DFT results

| formula | symmetry | functional | result |
|---|---|---|---|
| LaHf4Mo2 | No. 143 | PET-MAD, harmonic, on a structure that the potential relaxed and DFT didn't | lowest optical phonon at Γ (negative if imaginary) by a learned potential -34 cm⁻¹; highest phonon at Γ without the LO shift by a learned potential 302 cm⁻¹; lowest phonon among the waves that double the cell (negative if imaginary) by a learned potential -34 cm⁻¹; most imaginary phonon (negative, or 0 if there is none) by a learned potential -34 cm⁻¹; top of the phonon spectrum by a learned potential 302 cm⁻¹ |
| ScNi4S2 | P42/mnm | r2SCAN meta-GGA | volume 12.1 Å³ per atom |
| Sc2GaB2 | Pmm2 | r2SCAN meta-GGA | volume 13.9 Å³ per atom |
| ZnMnCrTe3 | No. 99 | r2SCAN+rVV10 | density 5.60 g/cm³; energy above competing phases 136 meV/atom; cohesive energy 3.10 eV/atom; states at Fermi level 0.30 per eV per atom |
| Cu2CoSbO5 | No. 12 | r2SCAN+U+rVV10 | largest atomic moment 2.55 μB; magnetisation 0.00 T; lead of parallel spins over the best other order -12 meV per magnetic atom |
| BaSb2 | No. 191 | r2SCAN+rVV10 | formation energy -0.78 eV per atom |
| Ca2MnV3O6 | No. 12 | r2SCAN meta-GGA | shear modulus 87 GPa; Young's modulus 221 GPa |
| CaHfGe2 | No. 11 | r2SCAN meta-GGA | formation energy -0.63 eV per atom |
| Lu4O5 | No. 61 | r2SCAN meta-GGA | density 9.26 g/cm³; energy above competing phases 62 meV/atom; cohesive energy 7.01 eV/atom |
| La2PtO5 | No. 14 | r2SCAN meta-GGA | magnetic moment 0.00 μB per atom |
| ZnMnO2 | No. 29 | r2SCAN+U | largest atomic moment 4.02 μB; magnetisation 0.00 T; lead of parallel spins over the best other order -74.1 meV per magnetic atom |
| BaLaMnF7 | No. 14 | r2SCAN+U | volume 14.5 Å³ per atom |
| YCuTeS | No. 156 | r2SCAN+rVV10 | volume 24.2 Å³ per atom |
| Cs2KLi2I5 | No. 62 | r2SCAN meta-GGA | volume 42.7 Å³ per atom |
| Ti3CdC2 | P63/mmc | r2SCAN meta-GGA | bulk modulus 148 GPa |
| YTh4CdAs4 | I4/m | r2SCAN meta-GGA | formation energy -1.26 eV per atom |